First-principles data

With RPBE+D3(BJ), we obtain for a two-dimensional structure of indium monosulfide in P63/mmc, hexagonal (1-layer) a conduction band minimum below the vacuum level of 4.54 eV. With RPBE, we obtain for a (11-20)-oriented surface of AlB2GaN4 in P3m1, trigonal (5.8 Å thick) a calculated energy gap of 2.07 eV. Calculations on Si3C in P-4m2 with PBE yield an a-axis length of 3.442 angstrom and a unit-cell edge length c of 5.023 angstrom. Calculations on Br incorporated on the Te sublattice (next to 1 Cd and 3 Mn) in CdMnTe2 in Cm, monoclinic (1 of 16 replaced) with MACE-MPA-0+D3(BJ) (machine-learned potential) yield an energy of substitution of -0.34 eV. Calculations on a two-dimensional structure of InSSe2Y in R3m, rhombohedral (N = 3 layers) with PBE+D3(BJ) (remark: doubtful) yield a conduction band minimum below the vacuum level of 6.70 eV. Calculations on Fe2Ru in Fmmm, orthorhombic with PBE yield a total magnetic moment per atom of 1.88 μ_B/atom. With SevenNet-0+D3(BJ) (machine-learned potential), we obtain for a two-dimensional structure of Bi2MnTe4 in R-3m, rhombohedral (1-layer) an energy of cleavage of 0.43 J m⁻². With PBEsol, we obtain for N incorporated on the O sublattice in alpha-quartz silica (5.56% N substitution) (remark: doubtful) a largest local magnetic moment (spin contribution) of 0.506 μ_B.